| crystal | space group | functional | remark | bulk modulus [GPa] |
|---|---|---|---|---|
| Ba4 H4 Se1 Te1 | Cmmm | HSE06 | - | 34 |
| Bi2 Mg1 Sr2 | Cmc2_1 | PET-MAD-S 1.6 (machine-learned potential) | - | 27 |
| Cu1 Ni4 | C2/m | EAM (force field) | - | 170 |
| Mn1 Sb2 Zr5 | I4/mcm | r2SCAN | doubtful | 108 |
| Li2 O4 Pb1 Rb2 | C2/m | MACE-MPA-0 (machine-learned potential) | - | 57 |
| Mo12RhPb3 | Fm-3 | MACE-MPA-0 (machine-learned potential) | - | 241 |
| F1 Rb3 S1 | Pm-3m | PET-MAD-S 1.6+D3(BJ) (machine-learned potential) | - | 26 |
| Sc2PdGa3 | P63/mmc | PET-OMat-S (machine-learned potential) | - | 96 |
| Co1 Fe1 Rh2 | I-4m2 | MACE-MPA-0 (machine-learned potential) | - | 210 |
| Ag2 In2 S1 Te3 | C2 | PBEsol | - | 47 |
| Ca3 Rh1 Sn3 | C2/m | PBEsol | - | 53 |
| Ba1 Br2 H1 | Pm | PET-OMAD-S+D3(BJ) (machine-learned potential) | - | 22 |